Calculated properties

* HCl-dosed clean amorphous HfO$_{2}$, 10.0 HCl/nm², recoil ejection of HCl from the surface, 1.19 nm² cell at 0 K, HCl (no covalent bonds to the surface, Cl 1.31 Å under the highest atom) kicked as a whole along the outward normal: PBEsol on r2SCAN geometries (remark: not checked against measurements; a learned potential made the glass) unrelaxed removal energy of neutral HCl (all atoms fixed) 0.38 eV
* lone Ag adatom on stepped Zr(0001) at the B step (triangular microfacet): transition-state theory on PBEsol (remark: the same calculation in r2SCAN+rVV10 missed its lab check on barriers) edge-diffusion jump rate per path along the base of the step at 25 °C 4.8e+07 s⁻¹, edge-diffusion jump rate per path along the base of the step at 100 °C 3.7e+08 s⁻¹, edge-diffusion jump rate per path along the base of the step at 250 °C 3.8e+09 s⁻¹, edge-diffusion jump rate per path along the base of the step at 400 °C 1.4e+10 s⁻¹
* clean (001) surface of AlAs in the c(4×4)β structure, neutral Sb atom on As's site, cell cross-section 1.28 nm² parallel to the surface: ωB97M-V//r2SCAN+rVV10 (remark: r2SCAN+rVV10 missed its lab check) ΔE$_{seg}$ from layer 8 to the top layer (negative values favour segregation) -1.11 eV, segregation energy from the eighth atomic layer to the second atomic layer (a fourfold site next to two anions) (negative if favourable) -0.51 eV, segregation energy from the eighth atomic layer to the second atomic layer (a threefold site next to one anion) (negative if favourable) -0.59 eV, segregation energy from the eighth atomic layer to the fourth atomic layer (negative if favourable) -0.20 eV, layer-8-to-layer-6 segregation energy, negative if favored 0.04 eV
* amorphous oxide of In and Zn in the atomic ratio 1:2, O atom (bonded to 2 In and 2 Zn; to 2 In and 3 Zn without the defect; 2.90 Å from the defect) at interstitial H (charge +1; as a hydroxyl; nearest metals Zn at 2.5 Å, Zn at 2.6 Å, Zn at 2.6 Å, Zn at 2.7 Å and Zn at 2.9 Å): HSE06 on r2SCAN geometries (remark: such values missed their lab check; a learned potential made the glass) nuclear quadrupole coupling constant C_Q of ¹⁷O -2.23 MHz
* H at an O vacancy site in amorphous In Sc oxide with In and Sc in the atomic ratio 5:1, mean across sites: HSE06 (relaxed in HSE06) (remark: a learned potential made the glass; not checked against measurements; in r2SCAN it would probably ionise first at some sites) smallest single-jump barrier for metal-bonded H to form a hydroxyl group, charge state +1 1.48 eV
* surface reaction IrH(PF$_{3}$)$_{4}$_ads → IrH(PF$_{3}$)$_{3}$_ads + PF$_{3}$_ads on Ir(111) with an O precoverage of 5.0 × 10¹⁴ atoms/cm², 1.61 nm² of surface per periodic cell: harmonic transition-state theory on rev-vdW-DF2 (remark: this method missed its lab check on clean surfaces' barriers; the saddle is mainly another motion than the bond's breaking; may be too fast, as any rise to the separated fragments isn't counted) log10 k$_{fwd}$ (s⁻¹) at 200 °C 2.1, log10 k$_{fwd}$ (s⁻¹) at 300 °C 3.7, log10 k$_{fwd}$ (s⁻¹) at 400 °C 4.8
* aqueous reaction H2O + Ge(OH)(OGeOH) → Ge(OH)2 + Ge(OH)2, pure water as a continuum only, non-dissociated solutes at 1 mol/L: LC-ωPBE-D3(BJ)/SMD//B3LYP-D4 (remark: checked against only a few measurements) Gibbs free energy of reaction at 25 °C -5.1 kJ/mol
* H-covered 4H-SiC(000-1) with bilayer steps, reaction H(g) + H* → H2(g) (abstraction by a radical) at a surface Si atom at a step's edge, 2.62 nm² cell: ωB97M-V//r2SCAN+rVV10 (remark: not checked against measurements) reaction energy to the adsorbed product state, referenced to the separated reactants, before desorption -0.61 eV, energy of desorption of the gaseous product 0.07 eV
* hafnium zirconium oxide (HfZrO$_{4}$) (space group Pc), (Ta$_{\mathrm{Hf}}$–Al$_{\mathrm{Hf}}$) defect complex, polar orthorhombic phase, Hf and Zr in alternate (001) planes, charge +1, spin 1/2, about C1 symmetry, nucleus: Hf with 7 O at 2.02 to 2.47 Å, 2.47 Å from the atom with the most spin: PBEsol on HSE06 geometries Voronoi spin population of the atom -0.005 electrons
* interstitial O near the interface of amorphous ZrO2 on amorphous Al2O3, 1.5 Å into the amorphous Al2O3 from interface 1, bonded to 1 Al + 3 Zr at charge +2, bonded to 3 Al + 1 Zr at charge -2: HSE06 (remark: one site in one model; a metastable level; the glass itself may hold the carrier; the defect moves or rebonds away from this site; its depth differs with its charge; this method missed its lab check) (+1/0) charge transition level above the a-ZrO$_{2}$ VBM 0.58 eV, E$_{C}$ − E$_{t}$ (+1/0, a-ZrO$_{2}$) 4.48 eV, (+1/0) charge transition level above the a-Al$_{2}$O$_{3}$ VBM 0.58 eV, E$_{C}$ − E$_{t}$ (+1/0, a-Al$_{2}$O$_{3}$) 4.86 eV
* zinc-blende AlAs, (H$_{\mathrm{i}}$–C$_{\mathrm{As}}$) defect complex, defect charge of 0: r²SCAN (remark: such values missed their lab check, which had only other elements; one k-point can split like atoms by about 0.3 eV) initial-state Al 2p core-level binding-energy shift relative to the perfect crystal, averaged over 3 atoms 2.2 Å from the defect center -0.19 eV, initial-state shift in Al 2p core-electron binding energy (ΔCEBE) from its perfect-crystal value, for a single atom 2.7 Å from the defect center 0.71 eV
* clean ZrN(100) surface, ordered monolayer of the phosphonic acid C8H19O3P (R-PO(OH)2 → RPO3H* + ½ H2, R = octyl), grafting density 3.82 molecules/nm², 2 per simulation cell: rev-vdW-DF2 (remark: this kind of calculation missed its lab check; such tilts were far too large) average inclination of the tails to the substrate normal 48.5 deg
* elementary step Si$_{2}$H$_{6}$* → SiH$_{3}$SiH$_{2}$* + H* on the Si termination of tetragonal MoSi$_{2}$(112) at 16.9 nm⁻² F precoverage, 1.24 nm² of surface per periodic cell: optB88-vdW//rev-vdW-DF2 (remark: not checked against measurements; the surface itself rearranges; the layer rearranges into a higher form than its reference, and a lower one may exist; the layer has a lower arrangement that the search missed; may include a further rebuilding of the surface) energy of reaction with all species adsorbed separately 0.55 eV
* Si-I, (S$_{\mathrm{Si}}$–Ge$_{\mathrm{Si}}$) defect complex, charge +1, spin 1/2, about C3v symmetry, nucleus: S with 3 Si at 2.34 Å, part of the defect, 2.87 Å from the atom with the most spin: DD-PBE0 on HSE06 geometries C$_{Q}$(³³S) 14.3 MHz, Voronoi spin population of the atom 0.052 electrons
* the aqueous cleavage of the Si-O bond of SiH(GeH3)2-OH (a cluster model of SiGe) by acid hydrolysis with H3O⁺, 3 further explicit waters, etchant at 1 mol/L, associative path: ωB97M-V/SMD//B3LYP-D4 (remark: this method missed its lab check; probably too high, as the hydronium must stay beside the bond) maximum Gibbs energy rise from the reactants or any minimum to a later transition state at 25 °C 54.3 kJ/mol, log₁₀(k$_{TST}$/s⁻¹) per bond (25 °C, [etchant] = 1 M) 3.3, log10 of the dilute-limit bimolecular TST rate constant per bond in M⁻¹ s⁻¹ at 25 °C 3.3
* bare Mo(110), band of the antisymmetric C-H stretch of CH3 bonded to O (2 modes per cell) at the reacting site before the step OMe* → H2C=O* + H* (earlier: OMe is adsorbed alone), 1.1 nm² cell: rev-vdW-DF2 (remark: not checked against measurements) integrated IR absorption intensity per cell, polarised along the surface normal 0.0 km/mol